GGA-PBEsol predicts that Ti₂TaW₅ (#12) has a mean distance from W to its 8 nearest neighbours of 2.735 Å and a mean distance from Ta to its 8 nearest neighbours of 2.727 Å.